First-principles data

With optPBE-vdW, we obtain for Ca3SiO (Imma) (remark: without LO-TO splitting) a highest Γ-point phonon frequency of 380 cm-1.